DFT results

Li4SrP2 (space group R-3m, no. 166) by r2SCAN -> cell volume per atom 18 Å3/atom
InCa3O (space group Pm-3m, no. 221), under 2 GPa by MACE-MPA-0 (machine-learned potential) -> cell volume per atom 23 Å3/atom
Pd2BaP2 (space group I4/mmm, no. 139) by MACE-MPA-0 (machine-learned potential) (remark: without LO-TO splitting) -> highest optical phonon frequency at Γ 261 1/cm
TaMoRu3Ir3 (space group P-6m2) by PBEsol -> lowest Γ-point phonon frequency excluding acoustic modes (imaginary reported as negative) 116.2 1/cm, phonon-limited in-plane resistivity ρab at room temperature 20.79 μΩ cm, c-axis resistivity due to electron-phonon scattering at room temperature 18.81 μΩ cm, λe-ph 0.397, mean free path of electrons at room temperature 6.388 nm
MoTiGe2Si2 (space group Amm2, no. 38), -2% uniaxial strain parallel to [001] by r2SCAN (remark: without LO-TO splitting) -> highest optical phonon frequency at Γ 340 1/cm
Ga2In2N3Sb (space group Amm2, no. 38) by HSE06 -> cell volume per atom 17 Å3/atom
KIrS2 (space group P-3m1) by PET-OMat-S (machine-learned potential) (remark: without LO-TO splitting) -> highest optical phonon frequency at Γ 339 1/cm
O3-CoNaO2 (space group R-3m, no. 166), (0001) biaxial strain, ε = +1% by AM05+U -> cell volume per atom 9 Å3/atom